Simulation summary

With r2SCAN+rVV10, we obtain for Sr(001)/Li<sub>2</sub>O(111) (antifluorite type) (remark: this method failed a lab check: a work of adhesion's change between two substrates) an ideal work of separation (W<sub>sep</sub>) of 0.26 J/m², an adhesion work (no more than twice the surface energy of the metal) of 0.26 J/m² and a contact angle θ of 113 °.
Calculations on Ir(111)/In<sub>2</sub>O<sub>3</sub>(110) (bixbyite structure) with r2SCAN+rVV10 (remark: this method failed a lab check: a work of adhesion's change between two substrates) yield an ideal work of separation (W<sub>sep</sub>) of 1.75 J/m², an adhesion work (no more than twice the surface energy of the metal) of 1.75 J/m² and a contact angle θ of 113 °.
Calculations on amorphous Ga0.6Al0.4O1.09N0.27 on Si with r2SCAN (remark: a learned potential made the glass; this method failed its lab check) yield a dielectric film density of 4.060 g/cm3 and an optical dielectric constant of the insulator of 3.315.
Calculations on crystalline Hf3Au on amorphous Al2O3 with r2SCAN (remark: a learned potential made the glass) yield a workfunction of the detached gate metal of 3.776 eV and a rigid work of separation of 3.699 J/m².
With HSE06+SOC, we obtain for the MgSSe (6.25% Se)–ZnMgS (37.5% Zn) heterointerface, strained to GaAs (110) a CBO (Zn<sub>0.375</sub>Mg<sub>0.625</sub>S − MgS<sub>0.9375</sub>Se<sub>0.0625</sub>) of -0.289 eV, a VBO (MgS<sub>0.9375</sub>Se<sub>0.0625</sub> − Zn<sub>0.375</sub>Mg<sub>0.625</sub>S) of -0.297 eV, a calculated band gap E<sub>g</sub> of MgS<sub>0.9375</sub>Se<sub>0.0625</sub> of 4.340 eV and a calculated band gap E<sub>g</sub> of Zn<sub>0.375</sub>Mg<sub>0.625</sub>S of 3.755 eV.
Calculations on an α-CaF<sub>2</sub>(110)/bixbyite Gd<sub>2</sub>O<sub>3</sub>(110) junction with r2SCAN+rVV10 yield a separation work of 2.02 J/m², a closest atomic contact across the interface of 2.22 Å and an interface dipole potential of 0.06 eV.
Calculations on the Sc<sub>2</sub>Sb/SiGe(110) interface with r2SCAN with HSE06 band edges (remark: this method failed its lab check) yield a Schottky barrier height for electrons of 0.50 eV and a Schottky barrier height for holes of 0.54 eV.
Calculations on the RhIn/AlN(0001) interface with r2SCAN with HSE06 band edges (remark: this method failed its lab check) yield a Schottky barrier height for electrons of 2.75 eV and a Schottky barrier height for holes of 2.86 eV.
With HSE06+SOC, we obtain for the InPSb (43.75% Sb)–InAsP (37.5% P) heterointerface, strained to GaSb (001) a CBO (InAs<sub>0.625</sub>P<sub>0.375</sub> − InP<sub>0.5625</sub>Sb<sub>0.4375</sub>) of -0.298 eV, a VBO (InP<sub>0.5625</sub>Sb<sub>0.4375</sub> − InAs<sub>0.625</sub>P<sub>0.375</sub>) of 0.303 eV, a calculated band gap E<sub>g</sub> of InP<sub>0.5625</sub>Sb<sub>0.4375</sub> of 0.513 eV and a calculated band gap E<sub>g</sub> of InAs<sub>0.625</sub>P<sub>0.375</sub> of 0.517 eV.
Calculations on Pm-3n Mo3Ga(100) on Fm-3m LaSb(100) with r2SCAN+rVV10 yield a separation work of 1.89 J/m², a closest atomic contact across the interface of 2.55 Å and a contact potential difference of -0.02 eV.
Calculations on Cu(001)/ZrO<sub>2</sub>(210) (polar orthorhombic hafnia structure) with r2SCAN+rVV10 yield an interfacial separation of 1.78 Å.
Calculations on amorphous Sc0.9Mg0.1O1.45 on InP with dielectric-dependent PBE0 (remark: a learned potential made the glass; this method failed its lab check) yield a calculated gate dielectric bandgap of 5.964 eV.
Calculations on a cubic VFeSb(110)/orthorhombic LiB<sub>3</sub>O<sub>5</sub>(100) junction with r2SCAN+rVV10 yield a separation work of 0.95 J/m², a closest atomic contact across the interface of 1.96 Å and an interface dipole potential of 1.25 eV.
Calculations on a film of Sc<sub>0.6</sub>Ge<sub>0.4</sub>O<sub>1.24</sub>N<sub>0.31</sub> on 4H-SiC with r2SCAN with hybrid band edges (remark: a learned potential made the glass; this method failed a lab check: barrier for electrons) yield a conduction band offset (Sc<sub>0.6</sub>Ge<sub>0.4</sub>O<sub>1.24</sub>N<sub>0.31</sub> relative to 4H-SiC) of 0.16 eV.
With r2SCAN+rVV10, we obtain for a rhombohedral Sb(01-15)/cubic RuS<sub>2</sub>(100) junction a closest atomic contact across the interface of 2.62 Å and an interface dipole potential of -0.61 eV.
With r2SCAN+rVV10 with HSE06 band edges, we obtain for a cubic Fe<sub>3</sub>O<sub>4</sub>(100) contact on monoclinic Ga<sub>2</sub>O<sub>3</sub>(100) (remark: this method failed a lab check: a barrier's change between two metals on one substrate) a Schottky barrier height for electrons of 0.08 eV and a Schottky barrier height for holes of 4.08 eV.
With r2SCAN+rVV10, we obtain for MgAl2S4 on PtTeSe a binding energy E<sub>b</sub> of 13.14 meV Å⁻², an interlayer spacing of 3.487 Å and an interface dipole energy of -0.175 eV.
Calculations on Pt(111) on B-ended TiB2(0001) (aluminium diboride structure) with r2SCAN+rVV10 (remark: this method failed its lab check) yield an ideal work of separation (W<sub>sep</sub>) of 4.29 J/m² and a contact angle θ of 0 °.
Calculations on C2/c Nb2O5(100) on Fm-3m Ir(111) with r2SCAN+rVV10 (remark: it rests on a soft mode; an idealized interface; this method failed its lab check) yield a relaxed-ion inverse interface capacitance of 0.4 m²/F and an extra SiO₂-equivalent thickness with electronic and lattice screening of 0.1 Å.
Calculations on P63/mmc Co(0001) on P63mc InN(0001)A with r2SCAN+rVV10 with HSE06 band edges (remark: this method failed a lab check: a barrier's change between two metals on one substrate) yield a Schottky barrier height for electrons of -0.24 eV and a Schottky barrier height for holes of 0.92 eV.
With r2SCAN+rVV10 with HSE06 band edges, we obtain for the cubic Ge(100)/cubic SrTiO<sub>3</sub>(100) interface a VBO (Ge − SrTiO<sub>3</sub>) of 3.39 eV and a CBO (Ge − SrTiO<sub>3</sub>) of 0.72 eV.
Calculations on Rh(111)/CaCO<sub>3</sub>(10−14) (calcite type) with r2SCAN+rVV10 yield an interfacial separation of 2.20 Å.
Calculations on a TiAl3-type NbGa<sub>3</sub>(112)/rhombohedral GeSb<sub>2</sub>Te<sub>4</sub>(0001) junction with r2SCAN+rVV10 (remark: this method failed a lab check: work of separation) yield a separation work of 0.85 J/m².
With r2SCAN, we obtain for the WN/SiGe(100) interface an interfacial energy of -1.42 J/m².
Calculations on Al(001)/ZnF<sub>2</sub>(110) (rutile type) with r2SCAN+rVV10 (remark: this method failed its lab check) yield an ideal work of separation (W<sub>sep</sub>) of 0.65 J/m², an adhesion work (no more than twice the surface energy of the metal) of 0.65 J/m² and a contact angle θ of 117 °.
With r2SCAN+rVV10, we obtain for a triclinic CaGe<sub>2</sub>O<sub>5</sub>(10-1)/ferroelectric orthorhombic HfO<sub>2</sub>(100) junction a separation work of 2.27 J/m², a closest atomic contact across the interface of 1.86 Å and an interface dipole potential of -2.02 eV.
With r2SCAN+rVV10, we obtain for a rhombohedral BaGeF<sub>6</sub>(11-20)/monoclinic Sc<sub>2</sub>Si<sub>2</sub>O<sub>7</sub>(010) junction a separation work of 0.88 J/m², a closest atomic contact across the interface of 2.22 Å and an interface dipole potential of 0.33 eV.
Calculations on Im-3m Mo(110) on F-43m SiC(110) with r2SCAN+rVV10 yield a closest atomic contact across the interface of 2.28 Å and an interface dipole potential of -0.01 eV.
With r2SCAN+rVV10 with HSE06 band edges, we obtain for the MoSeS/WSeTe vdW heterojunction (remark: this method failed a lab check: barrier for holes) a VBO (WSeTe − MoSeS) of 1.534 eV.
Calculations on the BaSi/4H-SiC(0001) interface with r2SCAN yield an interfacial energy of 1.76 J/m².
Calculations on the ZrS<sub>3</sub>/PtTeSe vdW heterojunction with r2SCAN+rVV10 with HSE06 band edges yield a CBO (ZrS<sub>3</sub> − PtTeSe) of -0.112 eV.
With r2SCAN, we obtain for Ta2C on N-terminated diamond(111) an interfacial energy of 2.82 J/m².